Simulation summary

When Ni3Sn-type LaAl3 in P63/mmc is calculated with GGA-PBEsol, the atomic volume is 21.7 A^3/atom. When the (001) surface of NbPS in Immm (11.9 Å film) is calculated with GGA-PBEsol, the surface formation energy is 1.40 J/m^2. When the (001) surface of MgO (Fm-3m) is measured, the surface energy is 1.2 J/m² ((001) face, extrapolated to 0 K). We ran PET-OMAD-S (machine-learned potential) on a (001)-oriented surface of B1 MgO (12.6 Å film) and found that its surface formation energy is 0.96 J/m^2. When Si4Ge3C in P-43m is calculated with LDA, the mean density of states in a window of roughly ±0.4 eV centred on E_F is 0.089 states/eV per atom. In the lab, C (graphene, P6/mmm) shows a band gap of 0.0 eV (monolayer). We ran LDA on a 2D sheet of orthorhombic C in Fmmm, no. 69 (2 layers) and found that its calculated bandgap energy is 0.00 eV. We ran SevenNet-l3i5 (machine-learned potential) on the V_Co[0] defect in rhombohedral AlCo in R-3m, no. 166 (32-atom cell, Al-rich) and found that its formation enthalpy is 0.50 eV. We ran GGA-PBE on a 2D sheet of SnHfSeS3 and found that its mixing enthalpy ΔH_mix with respect to HfSnSe4 and HfSnS4 in the same 2D structure is 11.87 meV per atom. When the V_Mo[0] defect in hexagonal MoW2N3 in P-6m2, no. 187 (24-atom cell) is calculated with GGA-PBEsol, the mean density of states in a window of roughly ±0.4 eV centred on E_F is 0.439 states/eV per atom. We ran PET-OMat-S (machine-learned potential) on the Zn_Ni[0] defect in cubic ZnNi4Zr in F-43m, no. 216 (24-atom cell, from the pure elements) and found that its formation enthalpy is 0.20 eV. We ran PET-OMat-S (machine-learned potential) on the (11-20) surface of FeSb in P63/mmc (8.0 Å film) and found that its surface formation energy is 1.11 J/m^2. When a (10-10)-oriented surface of rhombohedral NiRu in R-3m, no. 166 (6.0 Å film) is calculated with GGA-PBE, the ⟨d_NN⟩ is 2.503 Å, the height difference between the highest and lowest nuclei in the film is 5.075 Å and the minimum interatomic distance is 2.441 Å. We ran GGA-PBE on Pd2GeSi in P21/m and found that its enthalpy of formation is -0.49 eV/atom.